First-principles data

[r2SCAN] CaAl4 (I4/mmm), (100) surface, 10.7 Å film: density of states within about 0.2 eV of the Fermi level = 0.306 states/eV per atom
[r2SCAN] L21 TiCu2In, neutral V_In, 32-atom cell, from the pure elements: formation energy = 2.12 eV
[EAM (force field)] CoCu6 (#148): volume = 11.7 Å³ per atom
[r2SCAN] tin, slab model of the (110) surface, about 8 Å thick, with Ge for the outermost Sn: work function = 4.07 eV
[HISS] Cs2HOCl, (010) film, about 9 Å thick (on the ordered crystal's own axes), with K for the outermost Cs: ionization energy = 6.52 eV
[PET-OMat-S (machine-learned potential)] HgGeS (#156), (11-20) facet, 8.9 Å film: surface energy = 0.17 J/m²
[PET-OMat-S (machine-learned potential)] KRb3Li4Te4 (I4mm): transverse speed of sound in a polycrystal = 1.737 km/s, elastic Debye temperature = 180.1 K
[HSE06] In2SnSe3 (#11): computed widest gap near the Fermi level = 1.016 eV, computed gap between filled and empty levels = 1.016 eV
[r2SCAN+SOC] Sr4SnP (#123), neutral Sn_P, 24-atom cell, from the pure elements (remark: doubtful: it includes the strain energy of another functional's geometry): formation energy = 1.11 eV
[r2SCAN] Y2Ag2MgGa2 (#12): density of states within about 0.4 eV of the Fermi level = 0.529 states/eV per atom, shear modulus (Hill average) = 31.34 GPa, Young's modulus (Hill average) = 82.08 GPa, energy of mixing from Y2Ag2Ga3 and Y2Ag2Mg3 in the C2/m structure = -23.62 meV/atom, Poisson's ratio (Hill average) = 0.309, longitudinal speed of sound in a polycrystal = 4.265 km/s
[HSE06] chalcopyrite silver aluminum sulfide: computed widest gap near the Fermi level = 3.142 eV, computed gap between filled and empty levels = 3.142 eV; vs expt.: band gap 3.13 eV (chalcopyrite)
[WC] Ca4Bi2Sb (#122), neutral Sb_Bi, 28-atom cell, from the pure elements (remark: doubtful: it includes the strain energy of another functional's geometry): formation energy = -0.28 eV
[AM05] β-MoB (Cmcm), Au substituting for Mo, 25% Au: density of states within about 0.4 eV of the Fermi level = 0.383 states/eV per atom
[PBEsol] Mg3ScNi4 (#123) (remark: without LO-TO splitting): highest zone-center phonon = 340 cm⁻¹
[r2SCAN] BaPbTiNbO6 (#139): density of states within about 0.4 eV of the Fermi level = 0.239 states/eV per atom, energy of mixing from Pb2TiNbO6 and Ba2TiNbO6 in the P4/mmm structure = -1.182 meV/atom
[GAM] MgRh2BiO6 (R3), neutral O vacancy (3-fold site), 40-atom cell, from the pure elements (remark: doubtful: it includes the strain energy of another functional's geometry): formation energy = 2.32 eV